Calculated properties

Ni3O2(BO3) [P2/m]; DFT-r2SCAN; calculated density 5.47 g/cm³; formation energy ΔEcp relative to the most competing phases -26 meV per atom; cohesive energy 5.40 eV per atom; DOS at EF 0.18 per eV per atom
Mn7Cl8 [R3m]; r²SCAN+rVV10; calculated density 3.29 g/cm³; formation energy ΔEcp relative to the most competing phases 292 meV per atom; cohesive energy 3.36 eV per atom
LaIrGa [Pnma]; DFT-r2SCAN; calculated density 10.65 g/cm³; cohesive energy 5.48 eV per atom; DOS at EF 0.63 per eV per atom
GdPdSb [P63mc]; DFT-PBE; calculated density 9.20 g/cm³; formation energy ΔEcp relative to the most competing phases 24 meV per atom; cohesive energy 4.44 eV per atom; DOS at EF 0.10 per eV per atom
CsBr [Cmcm]; DFT-PBE; calculated density 3.83 g/cm³; formation energy ΔEcp relative to the most competing phases 37 meV per atom; cohesive energy 2.82 eV per atom; vs experiment: CsBr (CsCl type, Pm-3m): density = 4.44 g/cm³ (293 K); CsBr (Pm-3m): cohesive energy = 139.7 kcal/mol
ordered K0.5Na0.5VO3 [C2/c]; DFT-r2SCAN; calculated density 2.91 g/cm³; cohesive energy 5.37 eV per atom
Ge2H2O3 [Fd-3m]; r²SCAN+D4; calculated density 3.86 g/cm³; formation energy ΔEcp relative to the most competing phases 152 meV per atom
Co3Ni2Rh [P-62m]; r²SCAN+rVV10; calculated density 9.86 g/cm³; cohesive energy 5.12 eV per atom; DOS at EF 0.44 per eV per atom
CoMnPN3 [Cc]; r²SCAN+rVV10; calculated density 5.04 g/cm³; formation energy ΔEcp relative to the most competing phases -31 meV per atom; cohesive energy 4.92 eV per atom
Na2CoO3 [Cmc21]; r²SCAN+U; calculated density 3.02 g/cm³
scheelite-type LaAsO4; DFT-r2SCAN; calculated density 5.77 g/cm³; formation energy ΔEcp relative to the most competing phases 8 meV per atom; cohesive energy 5.63 eV per atom
Hf2GeO6 [C2/c]; DFT-PBE; calculated density 8.69 g/cm³; formation energy ΔEcp relative to the most competing phases 32 meV per atom; cohesive energy 6.73 eV per atom